We ran GFN1-xTB (tight binding) on Ge3Si (P-6m2) (remark: without LO-TO splitting) and found that its ω_max(Γ) is 327 cm⁻¹.

When GaInTe₂ (I222, no. 23) (biaxially strained by +2.4% in the (001) plane) is calculated with PET-MAD-S 1.6 (machine-learned potential), the volume per atom is 32 Å³ per atom.